DFT results

Compound; Symmetry; Functional; Remark; Result
Li1 O3 Sc2; P-3m1, trigonal; DFT-r2SCAN; -; average volume per atom 10 Å^3/atom
As1 Ge1 Si2; P-3m1, trigonal; r²SCAN+D4; -; theoretical smallest direct gap 0.72 eV
AgCuSiTe3; Cc; DFT-r2SCAN; -; "crystallographic density Dx 5.73 g/cc; formation energy with respect to competing phases 26 meV/atom; cohesive energy Ec 3.14 eV/atom"
C3 Mg2 Mn1 N6; C2/m, monoclinic; DFT-HSE06; -; theoretical smallest direct gap 4.28 eV
Ag1 Cu1 Dy2; Fm-3m, cubic; DFT-PBEsol; 4f moments left out; net magnetization 0.0 Bohr magnetons per atom
As4 Be1 Ge2 Mg1; I-4, tetragonal; DFT-r2SCAN; -; incompressibility 67 GPa
Au3 O6 Sc1; C2/m, monoclinic; DFT-r2SCAN; -; net magnetization 0.0 Bohr magnetons per atom
Au1 Bi1 Mn1 O5; Pbam, orthorhombic; r²SCAN+U; -; incompressibility 101 GPa